Computed values

formula	symmetry	case	method	remark	ΔE_sub [eV]
BaPt4Si4	I4/m	cesium dopant on a barium site, on 1 of 4 sublattice sites	r2SCAN+SOC	doubtful: it includes the strain energy of another functional's geometry	1.91